1. P63/mmc Ta2AlC(0001) on C2/m TaSb2(10-1): r2SCAN+rVV10 separation work 2.66 J m-2, shortest interatomic distance across the interface 2.68 angstrom, contact potential 0.129 eV
2. GdNbO4(110) grown on Si(111), lattice match 3: r2SCAN+rVV10 with HSE06 band edges (remark: 4f levels left out) Ev(GdNbO4) - Ev(Si) -3.58 eV, Ec(GdNbO4) - Ec(Si) 0.489 eV